Simulation summary

Task: estimate the DFT (r2SCAN) result for Cu₃AuO₂ (space group P2, monoclinic).
Answer: conduction-band effective mass 1.23 m₀

Q: What does TASK give for SnMgPAs (space group Cc, monoclinic)?
A: The conduction-band effective mass is 0.21 m₀.

Task: estimate the vdW-DF3-opt1 result for BiHgCsF₆ (space group P3, trigonal).
Answer: conduction-band effective mass 2.07 m₀

Q: What does N12 give for BaAlGaTe4 (space group P-42m)?
A: The conduction-band effective mass is 0.28 m₀.

Q: What does DFT (r2SCAN) give for Ga6Se5S (space group P3m1)?
A: The conduction-band effective mass is 0.18 m₀.

Q: What does TASK give for K₆OTe₂ (space group P3̄m1, trigonal)?
A: The conduction-band effective mass is 0.43 m₀.

Q: What does HSE06+D3(BJ) give for Sn₂HfS₅Se (space group P3m1, trigonal)?
A: The conduction-band effective mass is 0.51 m₀.

Task: estimate the DFT (r2SCAN) result for La₄S₂TeSeH₄ (space group C2/m, monoclinic).
Answer: conduction-band effective mass 0.42 m₀